Simulation summary

When dicarbonyl(methylcyclopentadienyl)(nitrosyl)molybdenum adsorbed on a full inhibitor layer of bis(dimethylamino)dimethylsilane (bound by SiMe2(NMe2)2 + H* → SiC4H12N* + C2H7N; 2.1 per nm²), less one molecule per cell, on amorphous SiO2 with 4.1 OH per nm² (1.45 nm² cell) is calculated with rev-vdW-DF2//r2SCAN+rVV10 (remark: not checked against measurements; one patch of a glass that a learned potential made; the reference layer relaxed to a lower form; the slab has a lower form), the molecular adsorption energy (negative if bound) is -0.66 eV.
When dicobalt hexacarbonyl tert-butylacetylene adsorbed on a full inhibitor layer of aniline (bound by aniline → C6H6N* + ½ H2; 1.9 per nm²), less one molecule per cell, on bare Ru(0001) (1.57 nm² cell) is calculated with r2SCAN+rVV10 (remark: not checked against measurements), the molecular adsorption energy (negative if bound) is -7.54 eV.
When H2 adsorbed on amorphous Ta2O5 with 4.7 OH per nm², carrying the product of O-H* + MoOF4 → O-MoOF3* + HF (A = 1.27 nm² per cell) is calculated with optB88-vdW//r2SCAN+rVV10 (remark: not checked against measurements; one patch of a glass that a learned potential made; the precursor's own reaction is doubtful; the slab has a lower form), the molecular adsorption energy (negative if bound) is -0.10 eV.
We ran r2SCAN+rVV10 on tetrakis(dimethylamido)hafnium adsorbed on a full inhibitor layer of butanethiol (bound by BuSH → C4H9S* + ½ H2; 6.5 per nm²) on clean (110) surface of NiAl (A = 0.92 nm² per cell) (remark: not checked against measurements; crowded by its periodic images) and found that its molecular adsorption energy (negative if bound) is -0.62 eV.
We ran optB88-vdW//r2SCAN+rVV10 on HfCl4 adsorbed on a full inhibitor layer of methanethiol (bound by MeSH + OH* → CH3S* + H2O; 3.3 per nm²) on a-HfO2 with a surface OH coverage of 6.7 per nm² (A = 1.19 nm² per cell) (remark: not checked against measurements; includes a rearrangement of the surface; one patch of a glass that a learned potential made) and found that its molecular adsorption energy (negative if bound) is -1.50 eV.
When dichlorobis(cyclopentadienyl)hafnium adsorbed on a full inhibitor layer of aniline (bound by aniline → C6H6N* + ½ H2; 2.7 per nm²), less one molecule per cell, on clean W(110) (A = 1.48 nm² per cell) is calculated with optB88-vdW//r2SCAN+rVV10 (remark: not checked against measurements), the molecular adsorption energy (negative if bound) is -1.14 eV.
When H2 adsorbed on a full inhibitor layer of butyl(dimethylamino)dimethylsilane (bound by SiMe2(nBu)(NMe2) → SiC8H20N* + ½ H2; 1.3 per nm²) on bare Cu(111) (1.48 nm² cell) is calculated with RPBE//r2SCAN+rVV10 (remark: r2SCAN+rVV10 missed its lab check on layers' densities and losses), the molecular adsorption energy (negative if bound) is 0.03 eV.
When MoCl5 adsorbed on a full inhibitor layer of (dimethylamino)trimethylsilane (bound by SiMe3(NMe2) → SiC3H9* + C2H6N*; 1.1 per nm²), less one molecule per cell, on Mo(110) with a (2×1) overlayer of 0.5 ML O in threefold hollow sites (A = 1.82 nm² per cell) is calculated with rev-vdW-DF2//r2SCAN+rVV10 (remark: not checked against measurements), the molecular adsorption energy (negative if bound) is -2.29 eV.
When bis(acetylacetonato)dioxomolybdenum adsorbed on a full inhibitor layer of bis(dimethylamino)dimethylsilane (bound by SiMe2(NMe2)2 + H* → SiC4H12N* + C2H7N; 1.8 per nm²), less one molecule per cell, on a-Al2O3 with a surface OH coverage of 7.2 per nm² (A = 1.11 nm² per cell) is calculated with ωB97M-V//r2SCAN+rVV10 (remark: not checked against measurements; crowded by its periodic images; one patch of a glass that a learned potential made; the slab has a lower form), the molecular adsorption energy (negative if bound) is -2.07 eV.
We ran optB88-vdW//r2SCAN+rVV10 on H2 adsorbed on amorphous WO3 with 4.1 OH per nm² (a model of tungsten's native oxide), carrying the product of O-H* + Mo(MeCp)(CO)2(NO) → O-Mo(CO)2(NO)* + MeCpH (1.46 nm² cell) (remark: not checked against measurements; includes a rearrangement of the surface; one patch of a glass that a learned potential made; the precursor's own reaction is doubtful) and found that its molecular adsorption energy (negative if bound) is -0.35 eV.
We ran rev-vdW-DF2//r2SCAN+rVV10 on MoCl5 adsorbed on a full inhibitor layer of 1,2-ethanedithiol (bound by ethanedithiol → C2H5S2* + ½ H2; 3.4 per nm²), less one molecule per cell, on clean (100) surface of TiN (A = 1.78 nm² per cell) (remark: not checked against measurements; the reference layer relaxed to a lower form) and found that its molecular adsorption energy (negative if bound) is -3.18 eV.
We ran rev-vdW-DF2//r2SCAN+rVV10 on MoCl5 adsorbed on a full inhibitor layer of ethanol (bound by EtOH + OH* → C2H5O* + H2O; 4.5 per nm²) on hydroxylated monoclinic ZrO2(-111), with 4.5 bridging OH per nm² (1.33 nm² cell) (remark: not checked against measurements) and found that its molecular adsorption energy (negative if bound) is -0.54 eV.
When tetrakis(dimethylamido)hafnium adsorbed on clean Rh(111) (A = 0.99 nm² per cell) is calculated with r2SCAN+rVV10 (remark: crowded by its periodic images; r2SCAN+rVV10's magnetism here may be an artefact), the molecular adsorption energy (negative if bound) is -4.06 eV.
When tricarbonyl(1,3-cyclohexadiene)ruthenium adsorbed on disordered RuO2 layer on Ru(0001), with 3.8 OH per nm² (a model of ruthenium's native oxide) (1.57 nm² cell) is calculated with rev-vdW-DF2//r2SCAN+rVV10 (remark: not checked against measurements; a lower, reacted state exists; its electronic state is in doubt; one patch of a glass that a learned potential made), the molecular adsorption energy (negative if bound) is -0.79 eV.
When acetylacetone (enol) adsorbed on bare TaN(100), cubic phase, distorted (A = 1.54 nm² per cell) is calculated with RPBE//r2SCAN+rVV10 (remark: not checked against measurements; a structure isn't fully relaxed; its electronic state is in doubt; the ideal slab's distortion is peculiar to this cell), the molecular adsorption energy (negative if bound) is -1.15 eV.
When H2O adsorbed on a full inhibitor layer of acetic acid (bound by AcOH → C2H3O2* + ½ H2; 6.8 per nm²) on clean Co(0001) (A = 1.47 nm² per cell) is calculated with rev-vdW-DF2//r2SCAN+rVV10 (remark: r2SCAN+rVV10 missed its lab check on layers' densities and losses), the molecular adsorption energy (negative if bound) is -0.54 eV.
When H2O adsorbed on a full inhibitor layer of butylphosphonic acid (bound by BuPO3H2 → PC4H10O3* + H*; 2.8 per nm²) on Co native oxide surface model: wurtzite CoO(0001), 5.7 OH/nm², all bridging (A = 1.40 nm² per cell) is calculated with optB88-vdW//r2SCAN+rVV10 (remark: r2SCAN+rVV10 missed its lab check on layers' densities and losses; includes a rearrangement of the surface; this method nearly closes the oxide's gap), the molecular adsorption energy (negative if bound) is -0.59 eV.
We ran r2SCAN+rVV10 on tricarbonyl(trimethylenemethane)ruthenium adsorbed on clean WC(0001) (W-terminated) (A = 0.88 nm² per cell) (remark: not checked against measurements; the adsorbed molecule has a nearly broken bond) and found that its molecular adsorption energy (negative if bound) is -6.31 eV.
When tricarbonyl(trimethylenemethane)ruthenium adsorbed on Si(100)-2×1 fully covered by H–Si–Si–NH2 dimers with the same orientation along the row (A = 1.18 nm² per cell) is calculated with HSE06-D3(BJ)//r2SCAN+rVV10 (remark: not checked against measurements), the molecular adsorption energy (negative if bound) is -0.58 eV.
When H2 adsorbed on Cu2O(100) with 5.6 μ-OH/nm² (a copper native-oxide model) bearing the O-WCl4* product of O-H* + WCl5 → O-WCl4* + HCl (A = 1.43 nm² per cell) is calculated with optB88-vdW//r2SCAN+rVV10 (remark: not checked against measurements), the molecular adsorption energy (negative if bound) is 0.06 eV.
We ran rev-vdW-DF2//r2SCAN+rVV10 on bis(ethylcyclopentadienyl)ruthenium adsorbed on a full inhibitor layer of (dimethylamino)trimethylsilane (bound by SiMe3(NMe2) + H* → SiC3H9* + C2H7N; 3.3 per nm²), less one molecule per cell, on Si0.5Ge0.5(100) with OH on each dimer's Si and H on its Ge, on alternate sides of the row (A = 1.22 nm² per cell) (remark: not checked against measurements; one random arrangement of the alloy) and found that its molecular adsorption energy (negative if bound) is -0.84 eV.
We ran r2SCAN+rVV10 on HfCl4 adsorbed on a full inhibitor layer of ethanol (bound by EtOH + OH* → C2H5O* + H2O; 3.4 per nm²), less one molecule per cell, on a-MoO3 with 4.1 OH/nm² (Mo native oxide model) (A = 1.46 nm² per cell) (remark: not checked against measurements; one patch of a glass that a learned potential made) and found that its molecular adsorption energy (negative if bound) is -1.65 eV.
When H2 adsorbed on amorphous Si3N4 with 4.3 NH2 and 4.3 NH per nm², carrying the product of RuCpEt(CO)2 → RuC9H10O2* (with new covalent bonds) (A = 1.16 nm² per cell) is calculated with rev-vdW-DF2//r2SCAN+rVV10 (remark: not checked against measurements; one patch of a glass that a learned potential made; the reference surface relaxed to a lower form; the slab has a lower form), the molecular adsorption energy (negative if bound) is -0.08 eV.
When (cyclopentadienyl)tris(dimethylamido)hafnium adsorbed on hydroxylated hexagonal La2O3(0001) slab with a surface OH concentration of 10.0 nm⁻² (A = 1.20 nm² per cell) is calculated with r2SCAN+rVV10 (remark: not checked against measurements; includes a rearrangement of the surface; the slab has a lower form; the surface has many forms, and lower ones may exist), the molecular adsorption energy (negative if bound) is -1.39 eV.